Computed values

| Crystal | Space group | Case | Method | Result |
|---|---|---|---|---|
| LiSbSe2 | Pnma | - | r²SCAN+rVV10 | G-modulus 11 GPa; Young's modulus 30 GPa |
| Ta4GaB | P4/nbm | (211) surface | r²SCAN | surface energy γ 2.82 J/m^2 |
| HoCuS2 | Pnma | - | r²SCAN | G-modulus 34 GPa; Young's modulus 88 GPa |
| Tm3AsS2 | Immm | - | r²SCAN | formation enthalpy -2.10 eV/atom |